## dissociation step *CH₂CHC → *CH₂ + *CHC on the (100) facet of CoSi terminated by both Co and Si
r2SCAN+rVV10//rev-vdW-DF2 results
remark: not checked against measurements; the slab's lower magnetic state isn't used
reaction energy at infinite separation of the adsorbed species: 0.89 eV

## reaction Ta(HN(CH3)2)(N(CH3)2)N* → Ta(N(CH3)2)N* + HN(CH3)2* on N-terminated ε-TaN(10-11)
optB88-vdW//rev-vdW-DF2 results
remark: this method puts whole depositions too far uphill
reaction energy at infinite separation of the adsorbed species: -0.05 eV

## conversion of adsorbed MoF₅ and adsorbed SiH₃ into adsorbed MoF₄ and adsorbed SiH₃F on Si-terminated Mo₃Si(110)
optB88-vdW//rev-vdW-DF2 results
remark: this method puts whole depositions too far uphill; a bond is so stretched that an adsorbate may be little more than its pieces
reaction energy at infinite separation of the adsorbed species: -1.05 eV

## the reaction SiCl2CH3* → CH3* + SiCl2* on Si-terminated hexagonal MoSi2(10-11)
rev-vdW-DF2 results
remark: not checked against measurements
reaction energy at infinite separation of the adsorbed species: -0.42 eV

## surface reaction Al(CH₃)F_ads → Al(CH₃)_ads + F_ads on single-crystal Mo(111)
RPBE//rev-vdW-DF2 results
remark: this method puts whole depositions too far uphill
reaction energy at infinite separation of the adsorbed species: 0.23 eV

## the reaction CH2CHCH* → C2H2* + CH2* on Ni-terminated δ-Ni2Si(100) (axes b < a < c)
RPBE//rev-vdW-DF2 results
remark: not checked against measurements
reaction energy at infinite separation of the adsorbed species: 0.64 eV

## Al–ligand bond scission on Al-terminated Al₃Ti(110) (Al(CH₃CH(CH₃)O)(CH₃)* → Al(CH₃)* + CH₃CH(CH₃)O*)
RPBE//rev-vdW-DF2 results
remark: this method puts whole depositions too far uphill
reaction energy at infinite separation of the adsorbed species: 0.32 eV

## surface reaction CH₂NH_ads → CHNH_ads + H_ads on single-crystal Ni(111)
optB88-vdW//rev-vdW-DF2 results
remark: not checked against measurements
reaction energy at infinite separation of the adsorbed species: -0.37 eV

## (0001) surface of ruthenium with all fcc hollow sites occupied by hydrogen atoms, reaction BuSH → SBu* + H* (by S-H scission; BuSH = butanethiol), cell footprint 1.01 nm²
r2SCAN+rVV10 results
remark: not checked against measurements
E(adsorbed products) − E(separated reactants): 0.13 eV

## bare Co(0001), reaction Ru(tmm)(CO)3 → Ru(tmm)(CO)2* + CO* (Ru(tmm)(CO)3 = tricarbonyl(trimethylenemethane)ruthenium) at a full inhibitor layer of acetic acid (bound by AcOH → C2H3O2* + ½ H2; 6.8 per nm²), less one molecule per cell,, 1.47 nm² cell
r2SCAN+rVV10 results
remark: not checked against measurements; a spectator ligand has slipped on or left its metal; other bonds change too; the inhibitors move aside, over an unknown barrier
E(adsorbed products) − E(separated reactants): 0.86 eV

## amorphous Al2O3 with 7.2 OH per nm², reaction O-H* + Mo(MeCp)(CO)2(NO) → O-Mo(CO)2(NO)* + MeCpH (Mo(MeCp)(CO)2(NO) = dicarbonyl(methylcyclopentadienyl)(nitrosyl)molybdenum) at a full inhibitor layer of acetic acid (bound by AcOH + OH* → C2H3O2* + H2O; 5.4 per nm²), less one molecule per cell,, 1.11 nm² cell
HSE06-D3(BJ)//r2SCAN+rVV10 results
remark: not checked against measurements; one patch of a glass that a learned potential made; the reference layer relaxed to a lower form; the slab has a lower form
E(adsorbed products) − E(separated reactants): 1.50 eV
overall reaction energy, separated reactants to separated products: 2.06 eV

## clean silicon (001) 2×1 surface under an equibiaxial in-plane strain of +3.0%, reaction Te (adatom) + Si (top layer) → Te (top layer) + Si (adatom) (an adatom's exchange into the top layer), cell cross-section 2.51 nm² parallel to the surface
r2SCAN+rVV10 results
remark: not checked against measurements; a bare dimer is flat rather than buckled in some state; on this stretched face a flat dimer may be lower
reaction energy, E(products) − E(reactants): 0.55 eV
reaction energy to the product at the most stable site found: 0.34 eV

## the reaction CH3C(C)CH* → CH3CCH* + C* on Al/Ni-terminated NiAl(110)
rev-vdW-DF2 results
remark: not checked against measurements
reaction energy at infinite separation of the adsorbed species: 0.04 eV

## (100)-oriented germanium with a bare surface of tilted dimers in p(2×2) periodicity, etch step ClF3(g) → ClF2 (on 1 Ge) + F (on 1 Ge) (ClF3 breaking its Cl-F bond), computational cell spanning 1.28 nm² in the surface plane
rev-vdW-DF2//r2SCAN+rVV10 results
remark: not checked against measurements
energy of reaction (infinitely separated reactants to product): -5.08 eV

## SiBrI* → SiI* + Br* on the Si-terminated C54-TiSi₂(111) surface
rev-vdW-DF2 results
remark: not checked against measurements
reaction energy at infinite separation of the adsorbed species: -0.03 eV

## carbon-bridged OSG (SiCOH) with bridging CH₂:O = 1:3 (model Si₃₂C₁₆O₄₈H₃₂), reaction Si-C + HF → Si-F + H-C of one molecule with one Si-C bond, averaged over 3 representative bonds
r2SCAN+rVV10 results
remark: this method missed its lab check on reaction energies; the glass is a bond-switching model
product-state energy with the free molecule plus empty glass as the zero of energy (negative = more stable): -0.76 eV

## F-doped silicon oxide (SiOF) with 7 at.% F (amorphous Si₃₆F₈O₆₈ model), reaction Si-F + H2O → Si-OH + HF of one molecule with one Si-F bond, one 1.59 Å bond chosen for a low-energy saddle point, first coordination shell 1 F + 3 O around the attacked Si and 1 Si around the leaving F
PBE0-D3(BJ) on r2SCAN+rVV10 geometries results
remark: the same calculation in r2SCAN+rVV10 missed its lab check on reaction energies; the glass is a bond-switching model
reaction energy ΔE (from the isolated molecule and bare glass, byproduct released as gas, negative if favorable): 0.24 eV

## methylated amorphous SiO₂ with 2.8 Si-CH₃/nm² and 1.4 OH/nm² (model of SiOCH), reaction PhSH → SPh* + H* (by S-H scission, opening one of the surface's Si-O bonds; PhSH = benzenethiol), cell footprint 1.45 nm²
optB88-vdW//r2SCAN+rVV10 results
remark: not checked against measurements; one patch of a glass that a learned potential made; the slab may have a lower form
E(adsorbed products) − E(separated reactants): -1.29 eV

## Si₀.₅Ge₀.₅(100)-(2×1) slab with one Cl adsorbed on each atom of the surface dimers, reaction Cl* + AsH3 → AsH2* + HCl, cell footprint 1.22 nm²
HSE06-D3(BJ)//r2SCAN+rVV10 results
remark: not checked against measurements; one random arrangement of the alloy
E(adsorbed products) − E(separated reactants): 0.10 eV
overall reaction energy, separated reactants to separated products: 0.12 eV
product desorption energy: 0.01 eV

## the reaction AlBrCl2* → AlBrCl* + Cl* on Al-terminated γ-TiAl(110)
RPBE//rev-vdW-DF2 results
remark: this method puts whole depositions too far uphill
reaction energy at infinite separation of the adsorbed species: 0.10 eV

## dissociation of adsorbed SiO into adsorbed O and Si on Al/Co-terminated CoAl(110)
RPBE//rev-vdW-DF2 results
remark: not checked against measurements
reaction energy at infinite separation of the adsorbed species: -0.02 eV

## the reaction CH3C(O)CHCHCHCH* + O* → CH3C(O)CHCHCHC* + OH* on Rh(211)
optB88-vdW//rev-vdW-DF2 results
remark: not checked against measurements
reaction energy at infinite separation of the adsorbed species: -0.69 eV

## a-Ta₂O₅ with a surface OH coverage of 4.7 per nm², reaction O-H* + SiMe2(NMe2)2 → O-SiMe2(NMe2)* + HNMe2 (SiMe2(NMe2)2 = bis(dimethylamino)dimethylsilane), cell footprint 1.27 nm²
optB88-vdW//r2SCAN+rVV10 results
remark: not checked against measurements; one patch of a glass that a learned potential made; the slab has a lower form
E(adsorbed products) − E(separated reactants): -2.18 eV
overall reaction energy, separated reactants to separated products: -1.32 eV
reaction energy between isolated reactants and isolated products, surface annealed: -1.72 eV
product desorption energy: 0.86 eV

## TiN (100), bare, reaction C5H13O2Si* + H2 → C5H14O2Si + H* at a full inhibitor layer of trimethoxy(propyl)silane (bound by Si(nPr)(OMe)3 → SiC5H13O2* + CH3O*; 1.7 per nm²), cell footprint 1.78 nm²
rev-vdW-DF2//r2SCAN+rVV10 results
remark: r2SCAN+rVV10 missed its lab check on layers' densities and losses
overall reaction energy, separated reactants to separated products: 1.95 eV